First-principles data

Within HSE, Si substituting for Sn in hexagonal Mn3Sn (P63/mmc) (1 in 6) is found to have a D(E) averaged from about 0.4 eV below to about 0.4 eV above E_F of 0.483 states/eV per atom, an electron spin polarization in an energy window around E_F of -53.41 %, a net spin magnetization integrated over the cell of 72.41 μB and a largest single-site spin moment (m_max) of 4.133 μB.